compound & system & theory & remark & result \\
\hline
cubic diamond (C) & S at a substitutional site adjacent to H at an interstitial site (S_C–H_i), total magnetic moment 0 μB for q = +1 and 1 μB for q = 0 & r2SCAN & such values missed their lab check & relaxation energy (charge +1, from the geometry of charge 0) 0.47 eV; Huang Rhys factor (charge +1, from the geometry of charge 0) 6.8; effective phonon energy (charge +1, along the +1/0 configuration coordinate) 69 meV; relaxation energy (charge 0, from the geometry of charge +1) 0.33 eV; Huang Rhys factor (charge 0, from the geometry of charge +1) 5.4; effective phonon energy (charge 0, along the +1/0 configuration coordinate) 61 meV \\
low quartz (SiO2) & Hf incorporated on the Si sublattice adjacent to Na at an interstitial site (Hf_Si–Na_i), total magnetic moment 0 μB for q = +1 and 1 μB for q = 0 & HSE06 & one charge is never the lowest (negative U); from an extrapolated curve; such values missed their lab check & relaxation energy (charge 0, from the geometry of charge +1) 1.58 eV; Huang Rhys factor (charge 0, from the geometry of charge +1) 51 \\